| crystal | system | functional | remark | conduction band minimum below the vacuum level [eV] |
|---|---|---|---|---|
| I2 Pb1 | two-dimensional crystal | DFT (LDA) | - | 4.00 |
| In1 Sb1 Se1 Te2 | two-dimensional crystal | DFT-r2SCAN | doubtful | 5.15 |
| O1 Zn1 | two-dimensional crystal | DFT-HSE06 | - | 3.01 |
| S2 Ti1 | two-dimensional crystal | DFT-r2SCAN | - | 5.74 |
| GaTe | sheet, -0.75% uniaxial strain along a shortest lattice vector | rSCAN | - | 3.76 |
| GaSbSeTe2 | sheet | rSCAN | - | 4.39 |
| S4 Sn1 Zr1 | two-dimensional crystal | SCAN | - | 6.29 |
| Mo1 O2 | two-dimensional crystal, in-plane εxx = εyy = +4% | DFT-HSE06 | - | 6.32 |
| ordered GaSe₀.₅S₀.₅ | two-dimensional crystal, in-plane εxx = εyy = +0.5% | DFT (LDA) | doubtful | 4.06 |
| InGaSSe | sheet | HSE06@PBE | - | 4.24 |
| O1 Sn1 | two-dimensional crystal, uniaxial ε = +3% along the shortest lattice translation | DFT-r2SCAN | - | 2.37 |
| In1 S1 | two-dimensional crystal | HSE06@PBE | - | 4.16 |
| Ge2 S3 Sn2 Te1 | two-dimensional crystal | rev-vdW-DF2 | doubtful | 4.39 |
| ordered HfS₁.₅Se₀.₅ | two-dimensional crystal, uniaxial strain of +0.75% in the sheet plane, transverse to the shortest primitive vector | HSE06@PBE | - | 4.71 |
| Pt1 S1 Se1 | two-dimensional crystal, in-plane εxx = εyy = -0.8% | MS2 | doubtful | 3.99 |
| S5 Se1 Ti3 | two-dimensional crystal, fixed Hf₃S₅Se cell | DFT-r2SCAN | - | 5.69 |
| Zr2SnPtSe8 | sheet, +1.6% uniaxial strain along a shortest lattice vector | HSE06@PBE | doubtful: the k-points may have missed a band edge, or a crossing of bands | 4.93 |
| Mo2 S1 Se2 Te1 | two-dimensional crystal | PW91 | doubtful | 3.53 |
| Al1 As1 | two-dimensional crystal | HSE06@PBE | - | 3.58 |
| Al1 B1 Sb2 | two-dimensional crystal | DFT-PBE | - | 4.23 |
| Se1 Te1 W1 | two-dimensional crystal | DFT-PBEsol | doubtful | 3.20 |
| P2 S3 Sc2 Se1 Te2 | two-dimensional crystal | RPBE | doubtful | 4.98 |
| Mo1 S2 Te2 W1 | two-dimensional crystal | DFT-PBE | doubtful | 3.26 |
| Ba5SnO6 | sheet, on the lattice of Pb5SnO6 | HSE06@PBE | doubtful | 1.34 |